r2SCAN+rVV10 run on Ge(111) with one H bonded to every outermost Ge atom, etch step (*Ge)SiBr3 + Br(g) → *Ge• + SiBr4(g) (Br• breaking the last Si-Ge back bond, from the Si side), 1.25 nm² cell (remark: its electronic state is in doubt) finished: interatomic Si-Br distance in the activated complex (bond made by the reaction) = 3.11 angstrom, Si-Ge separation at the saddle point (bond broken in the reaction) = 2.42 angstrom, lower bound on the imaginary-mode wavenumber of the transition state = 115 1/cm